A neutral barium vacancy (V$_{\mathrm{Ba}}$) (12-fold site) in BaGa in I4/mmm, #139 (64 atoms/cell) was studied in DFT (PBEsol), where its near-Fermi-level density of states (DOS, window half-width ≈ 0.4 eV) equals 0.730 states/eV per atom.